DFT results

Compound; System; Method; Remark; Change in standard Gibbs free energy at 25 °C [kJ mol⁻¹]
the aqueous conversion of [Ni(C3H4N2)2(OH)(H2O)3]⁺ (octahedral, triplet, ligand bound by 2 ring N, protonated at ring N ×2) to [Ni(C3H4N2)2(OH)(H2O)]⁺ (square planar, singlet, ligand bound by 2 ring N, protonated at ring N ×2); "balanced by liquid water; ligand, in any protonation state: pyrazole"; ωB97M-V/SMD//B3LYP-D4 with no outer waters; not checked against measurements; 71.3